corundum (Al2O3), W(i), charge +2, spin 1, about S6 symmetry, nucleus: O with 4 Al at 1.81 to 1.98 Å, 4.47 Å from the atom with the most spin, mean of 6 alike / HSE06 / isotropic ¹⁷O hyperfine coupling a: -0.34 MHz / axial ¹⁷O hyperfine coupling b (A∥ = a + 2b): -0.17 MHz / quadrupole coupling eQVzz/h of ¹⁷O: 2.20 MHz / field-gradient asymmetry η: 0.71 / net spin on the atom (in its Voronoi cell): 0.001 electrons / net p spin on the atom (in its PAW sphere): 0.001 electrons
monoclinic HfO2 in P21/c, N on O's site next to Ta on Hf's site, charge +1, spin 1/2, on the O site with 3 Hf at a mean 2.08 Å, about C1 symmetry, nucleus: O with 3 Hf at 2.05 to 2.13 Å, 2.79 Å from the atom with the most spin / PBEsol on HSE06 geometries (remark: this charge is never the stable one) / isotropic ¹⁷O hyperfine coupling a: -5.26 MHz / axial ¹⁷O hyperfine coupling b (A∥ = a + 2b): -6.00 MHz / net spin on the atom (in its Voronoi cell): 0.038 electrons
m-ZrO2, v(O)-Nb(Zr), charge +2, spin 1/2, on the O site with 3 Zr at a mean 2.09 Å, about C1 symmetry, nucleus: O with 1 Nb at 1.93 Å and 2 Zr at 2.18 to 2.24 Å, 1.93 Å from the atom with the most spin / r2SCAN on HSE06 geometries (remark: in a test radical the isotropic part was over 25% off the all-electron value) / isotropic ¹⁷O hyperfine coupling a: 1.29 MHz / axial ¹⁷O hyperfine coupling b (A∥ = a + 2b): -2.84 MHz
HfZrO4 in Pc, No. 7, Si(Hf)-C(O), polar orthorhombic phase, Hf and Zr in alternate (001) planes, charge +1, spin 1/2, on the O site with 2 Hf and 1 Zr at a mean 2.11 Å, about C1 symmetry, nucleus: O with 1 Si at 1.66 Å and 2 Zr at 2.10 to 2.20 Å, 2.76 Å from the atom with the most spin / DD-PBE0 on HSE06 geometries / isotropic ¹⁷O hyperfine coupling a: -12.0 MHz / axial ¹⁷O hyperfine coupling b (A∥ = a + 2b): -4.24 MHz / quadrupole coupling eQVzz/h of ¹⁷O: -2.24 MHz / net spin on the atom (in its Voronoi cell): 0.028 electrons